Calculations on Si(100)-(2×1) with one OH and one H on each dimer, all OH on the same side of the dimer row, after replacing 3.4 OH per nm² by Cl (A = 1.18 nm² per surface cell) with r2SCAN+rVV10 yield a number of broken back bonds per cell of 0.0. Calculations on one H2 molecule in a-HfO2 (most favorable site in one cell, center to nearest glass atom 2.18 Å before insertion, shortest contact after insertion 1.97 Å for H–O, no thermal motion) with r2SCAN+rVV10 (remark: a learned potential made the glass; for the intact gas, which may also react with the glass) yield a largest harmonic wavenumber of the guest species with the host immobilized of 4080 cm^-1, an ω_harm of the guest (2nd highest mode, fixed host) of 1060 cm^-1, a 3rd highest harmonic frequency of the guest (host atoms fixed) of 770 cm^-1, a 4th highest harmonic normal-mode frequency of the gas species with the glass network fixed of 560 cm^-1, a 5th highest harmonic normal-mode frequency of the gas species with the glass network fixed of 490 cm^-1 and a 6th highest harmonic normal-mode frequency of the gas species with the glass network fixed of 370 cm^-1. With RPBE, we obtain for AlRu (Pm-3m, cubic) (uniaxial tension along [111] superimposed on a constant hydrostatic tensile stress of 2 GPa, other stress components relaxed, stress and strain relative to the hydrostatic state) a true tensile stress at 1% strain of 2.72 GPa, a true tensile stress at 2.5% strain of 6.32 GPa, a true tensile stress at 5% strain of 11.2 GPa, a true tensile stress at 7.5% strain of 14.8 GPa, a true tensile stress at 10% strain of 17.4 GPa and a true tensile stress at 12.5% strain of 19.0 GPa. With DFT-r2SCAN, we obtain for an In atom (bonded to 6 O at 2.10 to 2.31 Å) in a-InZnO (In:Zn = 1:3) (defect-free, melt-quenched sample 2) (remark: such values missed their lab check, which had only other elements; a learned potential made the glass) a QCC C_Q for In-115 of 157 MHz and a quadrupole asymmetry parameter η of 0.86.